DFT results

According to PBEsol, the band of the O-C stretch of CH3 bonded to O (the 2nd highest in wavenumber of 3 such; one mode per cell) at the reacting site before the step O-Hf(OMe)3* + H2O → O-Hf(OH)(OMe)2* + MeOH (earlier: Hf(OMe)4 monomer binds at O-H and loses OMe as MeOH) on (101) surface of α-cristobalite SiO2 with 4.9 Q³ silanols/nm² (1.6 nm² cell) (remark: such values missed their lab check in r2SCAN+rVV10) has a harmonic wavenumber of 1104 cm-1.